- beta-trisilicon tetranitride, As substituting for N, N Wyckoff site 6h, +2 charge state, As displaced into an interstitial-vacancy-like configuration, defect density 1 × 10²⁰ cm⁻³, phonon-carrier scattering neglected, orientational average: r²SCAN + T-matrix and Boltzmann transport (remark: this method missed its lab check on dopants that give free carriers; the defect's scattering is probably a little low; this method makes the pure crystal's conductivity far too high; a defect's relative effect may be much too large) reduction of the lattice thermal conductivity at 300 K 73 %
- α-Al2O3 in R-3c, C on O's site, charge -1, 1 unpaired electron, no free-carrier scattering, 1e20 defects/cm³, averaged over directions: PBEsol (partly with r²SCAN force constants) + T-matrix and Boltzmann transport (remark: the same calculation in r2SCAN missed its lab check on dopants that give free carriers; the defect's scattering is probably a little low; leaves out scattering by the defect's spin or reorientation) reduction of the lattice thermal conductivity at 300 K 6.8 %, added thermal resistivity at 300 K 2.0 m K/kW